Computed values

r²SCAN gives Zn2Pt2Ca2SrP4 (space group P-3m1, no. 164) a transport spin polarisation P_t (negative for minority spin) of 0.00 %, a lowest intraband plasma frequency over all polarization directions of 0.28 eV, a plasma frequency maximized over polarization directions of 4.77 eV, a resistivity scaling figure of merit ρ_0 × λ of 25.7 10⁻¹⁶ Ω m², a ρ_0λ along the optimal transport axis of 17.2 10⁻¹⁶ Ω m² and a r.m.s. velocity on the Fermi surface of 6.84 10⁵ m/s.

r²SCAN predicts that Mn2MgCaO4 (space group Cmmm, no. 65) has an average volume per atom of 11 A^3/atom.

r²SCAN gives a (111)-oriented surface of Ni5CoSi2 (space group P4/mmm, no. 123) a γ_surf of 2.4 J m⁻².

Boltzmann equation in PET-MAD, on a structure that the potential relaxed and DFT didn't gives ZrSn7O16 (space group P2/m) (temperature: 300) a four-phonon scattering fraction for heat-carrying phonons at 300 K (BTE, MLIP) of 3.8 %, a phonon mean-free-path at a normalised accumulated thermal conductivity of 0.5 at 300 K (Peierls–Boltzmann equation, ML interatomic potential) of 60.6 nm, a BTE-calculated a-axis lattice thermal conductivity κ_L at T = 300 K using a machine learning potential (MLP) of 23.16 W/m-K, a bb component of the lattice thermal conductivity tensor at 300 K (BTE with MLIP force constants) of 41.48 W/m-K and a phonon thermal conductivity along the c axis at 300 K from the BTE with an ML potential of 24.16 W/m-K.

r²SCAN predicts that Ge3Si3As (space group Pnma, no. 62) has a transport spin polarisation P_t (negative for minority spin) of 0.00 %, a lowest intraband plasma frequency over all polarization directions of 2.67 eV, a plasma frequency maximized over polarization directions of 3.75 eV, a resistivity scaling figure of merit ρ_0 × λ of 26.6 10⁻¹⁶ Ω m², a ρ_0λ along the optimal transport axis of 23.8 10⁻¹⁶ Ω m² and a resistivity scaling figure of merit ρ_0 × λ (worst axis) of 31.9 10⁻¹⁶ Ω m².

r²SCAN predicts that BeLi2SiO4 (space group P2_1/c, no. 14) has a lattice contribution to the thermal conductivity at 300 K, maximized over direction (Boltzmann equation, r2SCAN functional) of 13.73 W/m-K.

HSE predicts that PtSnTe (space group Pca21) has a calculated minimum direct energy gap of 0.38 eV.

r2SCAN+rVV10 gives InAgGeSe4 (space group I-4, no. 82) a B_0 of 37 GPa.